Computed values

At the r2SCAN level, Sc2OSe2 [Pnma] (temperature: 300) shows a highest principal lattice thermal conductivity (LTC) at 300 K from an r2SCAN phonon BTE calculation of 6.20 W/m-K, an isotopically pure average lattice thermal conductivity at 300 K (r2SCAN, BTE) of 3.63 W/m-K, a Γ_4ph/Γ_total of heat-carrying phonons at 300 K (r2SCAN, BTE) of 6.5 %, a phonon mean free path at which the normalized cumulative κL reaches 0.5 (BTE with r2SCAN, T = 300 K) of 15.4 nm, a lattice thermal conductivity along the a axis at 300 K from the Boltzmann transport equation with r2SCAN of 1.85 W/m-K and a κ_lat,b (300 K, BTE, r2SCAN) of 6.20 W/m-K.
At the r²SCAN+rVV10 level, AgGa5Te8 [P-42m] shows a highest principal lattice thermal conductivity (LTC) at 300 K from an r2SCAN phonon BTE calculation of 3.43 W/m-K.
At the r²SCAN+rVV10 level, orthorhombic GaKSb₄ [Pnma] shows a highest principal lattice thermal conductivity (LTC) at 300 K from an r2SCAN phonon BTE calculation of 3.37 W/m-K.
At the r²SCAN+rVV10 level, tetragonal AlInCdSe₄ [I4̄] shows a highest principal lattice thermal conductivity (LTC) at 300 K from an r2SCAN phonon BTE calculation of 4.81 W/m-K.
According to r2SCAN, tetragonal Ba₂S₃ [I4₁md] has a highest principal lattice thermal conductivity (LTC) at 300 K from an r2SCAN phonon BTE calculation of 0.74 W/m-K.
According to r2SCAN, ilmenite-type lithium metaniobate has a highest principal lattice thermal conductivity (LTC) at 300 K from an r2SCAN phonon BTE calculation of 3.21 W/m-K.
According to r2SCAN, wurtzite CdS [P63mc] has a highest principal lattice thermal conductivity (LTC) at 300 K from an r2SCAN phonon BTE calculation of 14.08 W/m-K.
According to r²SCAN+rVV10, CuMgGaTe3 [C2221] (temperature: 300) has a highest principal lattice thermal conductivity (LTC) at 300 K from an r2SCAN phonon BTE calculation of 8.28 W/m-K, an isotopically pure average lattice thermal conductivity at 300 K (r2SCAN, BTE) of 7.16 W/m-K, a 4ph share of heat-carrying phonon scattering at T = 300 K in vdW-corrected r2SCAN of 16.3 %, a phonon mean free path at which the normalized cumulative κL reaches 0.5 (BTE with r2SCAN, T = 300 K) of 136.2 nm, a lattice thermal conductivity along the a axis at 300 K from the Boltzmann transport equation with r2SCAN of 7.85 W/m-K and a κ_lat,b (300 K, BTE, r2SCAN) of 4.91 W/m-K.
According to r2SCAN, monoclinic ZnTeO₄ [P2/c] has a highest principal lattice thermal conductivity (LTC) at 300 K from an r2SCAN phonon BTE calculation of 8.09 W/m-K.
At the r²SCAN+rVV10 level, chalcopyrite copper aluminum selenide [I4̄2d] shows a highest principal lattice thermal conductivity (LTC) at 300 K from an r2SCAN phonon BTE calculation of 6.37 W/m-K.
At the r2SCAN level, α-calcium zinc phosphate shows a highest principal lattice thermal conductivity (LTC) at 300 K from an r2SCAN phonon BTE calculation of 2.54 W/m-K.
According to r2SCAN, Ca3Ga2N4 [C2/c] has a highest principal lattice thermal conductivity (LTC) at 300 K from an r2SCAN phonon BTE calculation of 5.66 W/m-K.